Simulation summary

compound	case	functional	remark	ΔE_seg from a substitutional site in bulk IrAl (negative = attractive) [eV]
Sn substituting for Al at the Σ3 (112)[1-10] symmetric tilt grain boundary in CsCl-type IrAl	substituting for Al 1.3 Å from the boundary plane, one solute atom per 0.88 nm²	r2SCAN meta-GGA	not checked against measurements	-0.86
Cu occupying Ir sites at the coincidence-lattice interface of IrAl(110) against Ta-terminated TaN(0001) (WC structure)	most compressed Ir site, solute density 1/1.14 nm⁻², coincidence cell 9:16, twist 5.9°, ε(TaN) = -0.4%, -4.2%	r2SCAN meta-GGA	not checked against measurements; an idealized interface, with no sites tried inside the TaN	0.51